Calculated properties

- hydroxylated (101) face of α-cristobalite SiO2 with 4.9 OH nm⁻² present as single silanols, band of the Si-O stretch of OH bonded to Si (mixed with the bend of OH bonded to Si; motion of the slab's own bonds; the 2nd highest in wavenumber of 3 such; one mode per cell) at the reacting site after the step O-HfBr3* + H → O-HfBr2* + HBr (earlier: HfBr4 binds at O-H and loses Br as HBr), 1.6 nm² surface cell: r²SCAN+rVV10 (remark: such values missed their lab check in r2SCAN+rVV10; the product may have lower forms) harmonic frequency ω 923 1/cm